First-principles data

PuAl4 [#74], (1 0 0) surface plane, film thickness 6.6 Å by DFT (PBEsol) (remark: not the ground state) => magnetization M 1.13 μB/atom
Zr2CrZn [P4/mmm], (110) surface, 4.6 Å film by DFT (r2SCAN) => near-Fermi-level density of states (DOS, window half-width ≈ 0.2 eV) 0.746 states/eV per atom, spin polarisation in the vicinity of the Fermi level -7.85 %, highest spin magnetic moment among all atomic sites 3.356 μB
MgZn2Te3 [#9], (0 1 0) surface plane, film thickness 19.8 Å by DFT (LDA) => valence band maximum below the vacuum level 5.42 eV
HgSe [#59], (1 0 0) surface plane, film thickness 8.7 Å by PET-OMat-S (machine-learned potential) => surface energy 0.13 J/m²
Nb2Pt3 [#71], (0 0 1) surface plane, film thickness 14.2 Å by rev-vdW-DF2 => near-Fermi-level density of states (DOS, window half-width ≈ 0.2 eV) 1.109 states/eV per atom
GdPtSi [#109], (1 1 0) surface plane, film thickness 5.8 Å by DFT (r2SCAN) => near-Fermi-level density of states (DOS, window half-width ≈ 0.2 eV) 0.609 states/eV per atom, spin polarisation in the vicinity of the Fermi level -9.77 %, highest spin magnetic moment among all atomic sites 6.851 μB
stannite Ag2CdGeSe4, mercury incorporated on the silver sublattice, 1 out of 8 by hybrid DFT (HSE06) (remark: doubtful: it includes the strain energy of another functional's geometry) => ΔE_sub 0.92 eV
Ti3Ga2N [#213], (0 0 1) surface plane, film thickness 5.1 Å by hybrid DFT (HSE06) (remark: doubtful: it includes the strain energy of another functional's geometry) => surface energy 2.18 J/m²